| Crystal | Symmetry | Method | Remark | Result |
|---|---|---|---|---|
| Be4SO3 | Cm | PET-OMAD-S (machine-learned potential) | - | polycrystalline shear modulus in the Voigt-Reuss-Hill approximation 104.4 GPa; aggregate Young's modulus Y (VRH) 257.7 GPa; maximum zone-centre vibrational frequency of the computational cell 864.4 1/cm; energy of mixing ΔE_mix (reference states: BeO and BeS, both in space group P63mc) 266.6 meV atom⁻¹; Poisson's ratio (Voigt–Reuss–Hill average) 0.234; aggregate compressional wave velocity V_P 10.37 km/s |
| Mg2Pd2Al | Immm | PET-OMat-S (machine-learned potential) | - | polycrystalline shear modulus in the Voigt-Reuss-Hill approximation 25.80 GPa; aggregate Young's modulus Y (VRH) 70.09 GPa; Poisson's ratio (Voigt–Reuss–Hill average) 0.358; aggregate compressional wave velocity V_P 4.651 km/s; S-wave velocity of the polycrystalline material 2.185 km/s; Debye temperature derived from elastic moduli 280.8 K |
| ordered Zn0.8Hg0.2S0.2Te0.8 | R3m | MACE-MPA-0 (machine-learned potential) | - | polycrystalline shear modulus in the Voigt-Reuss-Hill approximation 18.11 GPa; aggregate Young's modulus Y (VRH) 47.84 GPa; C11 69.30 GPa; C12 33.73 GPa; C13 26.03 GPa; C33 90.79 GPa |
| K2CdTiO4 | I-4 | MACE-MPA-0 (machine-learned potential) | doubtful: it relaxed to a cell whose proportions differ from the given one's by over 8% | polycrystalline shear modulus in the Voigt-Reuss-Hill approximation 12.39 GPa; aggregate Young's modulus Y (VRH) 33.69 GPa; C11 87.79 GPa; C12 30.00 GPa; C13 42.14 GPa; C33 35.44 GPa |
| InTi2Mo | P4/mmm | PET-OMat-S (machine-learned potential) | - | polycrystalline shear modulus in the Voigt-Reuss-Hill approximation 59.43 GPa; aggregate Young's modulus Y (VRH) 152.7 GPa; C11 218.8 GPa; C12 81.17 GPa; C13 81.61 GPa; C33 152.6 GPa |
| Sn3Pb5O12 | P1 | DFT-PBEsol | - | polycrystalline shear modulus in the Voigt-Reuss-Hill approximation 41.96 GPa; aggregate Young's modulus Y (VRH) 108.6 GPa; maximum zone-centre vibrational frequency of the computational cell 602.2 1/cm; energy of mixing ΔE_mix (reference states: Pb2O3 and Sn2O3, both in space group P21/c) -64.18 meV atom⁻¹; Poisson's ratio (Voigt–Reuss–Hill average) 0.294; aggregate compressional wave velocity V_P 4.012 km/s |
| Sr2SnBi2 | Cmc21 | DFT-PBEsol | - | polycrystalline shear modulus in the Voigt-Reuss-Hill approximation 12.01 GPa; aggregate Young's modulus Y (VRH) 31.81 GPa; Poisson's ratio (Voigt–Reuss–Hill average) 0.324; aggregate compressional wave velocity V_P 2.615 km/s; S-wave velocity of the polycrystalline material 1.335 km/s; Debye temperature derived from elastic moduli 136.0 K |
| ordered Cd0.5Zn0.5S0.75Te0.25 | P3m1 | MACE-MPA-0 (machine-learned potential) | - | polycrystalline shear modulus in the Voigt-Reuss-Hill approximation 13.57 GPa; aggregate Young's modulus Y (VRH) 37.02 GPa; C11 60.99 GPa; C12 35.63 GPa; C13 31.47 GPa; C33 94.07 GPa |